DFT results

O interstitial in an amorphous Ga-Zn mixed oxide (Ga:Zn = 2:1 by moles of metal), site hosting a peroxide anion at net defect charge 0, cation–O distances 1.90 Å (Ga), 2.15 and 2.31 Å (both Zn) for one atom, 2.01 and 2.04 Å (both Zn) for the other by HSE06 (remark: a learned potential made the glass; not checked against measurements, and a related check on crystals missed; the RPA puts such levels lower in energy; one site in one model) -> transition level below conduction band (0/-2) 1.58 eV
one N atom replacing one O atom in amorphous In-Ga-Zn oxide (In:Ga:Zn atomic ratio 1:3:2), at an O site with original Ga–O bond lengths of 1.85, 1.87 and 1.89 Å by DD-PBE0 (remark: a learned potential made the glass; not checked against measurements, and a related check on crystals missed; a single hole may be bound too weakly; one site in one model) -> transition level below conduction band (+1/0) 1.87 eV, transition level below conduction band (0/-1) 1.87 eV, transition level above valence band (+1/0) 1.99 eV, transition level above valence band (0/-1) 1.99 eV
N on O's site in amorphous Ga-Zn oxide (Ga:Zn = 1:1), at an O site originally bonded to Ga at 1.83 Å, Ga at 1.84 Å, Zn at 1.98 Å by HISS (remark: a learned potential made the glass; not checked against measurements, and a related check on crystals missed; one site in one model) -> transition level below conduction band (+1/-1) 2.51 eV, transition level above valence band (+1/-1) 1.47 eV
Be on B's site in free-standing monolayer h-BN by r2SCAN+rVV10 (remark: depends on the cell's size; the conduction band edge is a weakly bound state; such values missed their lab check) -> transition level below conduction band (+1/0) 5.66 eV